First-principles data

* monoclinic HfO2 (space group P21/c, no. 14), Zr substituting for Hf next to S substituting for O, charge +1, spin 1/2, on the O site with 3 Hf at a mean 2.08 Å, about C1 symmetry, nucleus: O with 1 Zr at 2.06 Å and 2 Hf at 2.10 to 2.15 Å, 3.0 Å from the atom with the most spin: DD-PBE0 on HSE06 geometries (remark: this charge is never the stable one) isotropic ¹⁷O hyperfine coupling a -5.91 MHz, axial ¹⁷O hyperfine coupling b (A∥ = a + 2b) -3.87 MHz, quadrupole coupling eQVzz/h of ¹⁷O 1.71 MHz, net spin on the atom (in its Voronoi cell) 0.026 electrons
* amorphous In-Zn-O with In:Zn = 1:1, Zn atom (bonded to 4 O; to 5 O without the defect; 2.15 Å from the defect) at an O vacancy with one H 2.3 Å away (charge -1; as H on metal; the missing O was bonded to 1 In and 3 Zn; the metals nearest to the vacant site are In at 1.9 Å, Zn at 2.0 Å, Zn at 2.2 Å, Zn at 2.2 Å and In at 3.0 Å): DFT-r2SCAN (remark: not checked against measurements; a learned potential made the glass; it may ionize in a larger cell; metals trap two of the electrons, and in HSE06 such forms are almost never as stable as charge +1; without the cell's charged background, about 0.2 eV higher per unit of positive charge; with the core hole its sign may differ) initial-state Zn 1s binding-energy shift (relative to its element's mean in the defect-free film) 0.27 eV, initial-state Zn 1s binding-energy shift (relative to the same atom without the defect) 0.47 eV
* 2H-AlN, Hf substituting for Al next to B substituting for Al, charge -1, atom: Hf with 4 N at 2.02 to 2.16 Å and 1 B at 2.35 Å, part of the defect: HSE06 ΔSCF on r²SCAN geometries (remark: such values missed their lab check, which had only other elements; the ground state's spin is unsure; the frozen core may make Hf's shifts 10 to 20% too large) core-level Hf 4f binding-energy shift (relative to Hf on Al's site at charge +1) -1.89 eV
* B3 AlAs, Zn substituting for Al, most favourable atomic arrangement for each defect charge: DFT-HSE06 (remark: not checked against measurements) relaxation volume (charge -1, Fermi level at the valence band top) 0.9 Å³, relaxation volume (charge -1, Fermi level at the conduction band bottom) 4.3 Å³, slope of the formation energy with tensile biaxial strain in the (001) plane (charge -1, Fermi level at the valence band top) -4 meV/%, slope of the formation energy with tensile strain under uniaxial stress along [110] (charge -1, Fermi level at the valence band top) -2 meV/%
* MgZnO2 (Pmc21) with Al on 3.12% of the Zn sites (6.6×10²⁰ cm⁻³), ordered alloy, periodic array of neutral dopants, at the undoped r2SCAN lattice, no spin-orbit coupling: TASK on r²SCAN geometries (remark: not checked against measurements) number of free electrons per dopant 1
* substitutional Cl on the O site in amorphous Ga-Zn-O (Ga:Zn = 2:1): DFT-HSE06 (remark: a learned potential made the glass; not checked against measurements) standard deviation over sites of the reaction energy of filling the O vacancy (from ½Cl2, charge 0 when empty and +1 when filled, Fermi level at the conduction band minimum) 0.38 eV, standard deviation over sites of the reaction energy of filling the O vacancy (from ½Cl2, charge +2 when empty and +1 when filled, Fermi level at the conduction band minimum) 0.20 eV
* reaction TiCl4* → TiCl3* + Cl* on Al-terminated γ-TiAl(110) precovered with 6.6 C2H5 per nm², surface cell area 1.37 nm²: r²SCAN+rVV10//rev-vdW-DF2 (remark: the same calculation in rev-vdW-DF2 missed its lab check on clean surfaces' barriers; the saddle has no imaginary mode on a rigid slab; the surface itself rearranges; the energy of spin polarization is rev-vdW-DF2's; the layer rearranges into a higher form than its reference, and a lower one may exist; may include a further rebuilding of the surface; the slab's lower magnetic state isn't used) energy of the transition state relative to the gas-phase reactant 1.22 eV
* one Cs atom on free-standing monolayer 1H-WS2 with two neighbouring S vacancies in the upper face, where it lands from above: r²SCAN+rVV10 Bader charge of Cs 0.88 e, Hirshfeld moment of Cs 0.01 μB, net spin moment 1 μB, shortest Cs-S distance 3.57 Å, shortest Cs-W distance 4.09 Å